First-principles data

gas-phase dissociation Mo(CO)5(NMe3) → Mo(CO)4(NMe3) + CO
functional: r2SCAN-D4//ωB97X-D3(BJ)
remark: not checked against measurements
bond dissociation energy (BDE) at 0 K: 1.61 eV